Computed values

Task: estimate the r²SCAN+rVV10 result for La6Sb5P (C2/m).
Answer: bulk modulus 60 GPa

Q: What does r2SCAN give for Ni4As3Se5 (R3)?
A: The bulk modulus is 90 GPa.

Task: estimate the r2SCAN result for V12CrSn3 (Pmmm).
Answer: bulk modulus 128 GPa

Q: What does r2SCAN give for La(BF4)3 (P63/m)?
A: The bulk modulus is 20 GPa.

Task: estimate the r2SCAN result for ZrTiZnIn (P4mm).
Answer: bulk modulus 103 GPa

Q: What does r2SCAN give for ScRh2 (Fd-3m)?
A: The bulk modulus is 189 GPa.

Q: What does r2SCAN give for Pt6CuSn (Fm-3m)?
A: The bulk modulus is 232 GPa.

Q: What does r2SCAN give for SrMg2Au4Zn (R-3m)?
A: The bulk modulus is 67 GPa.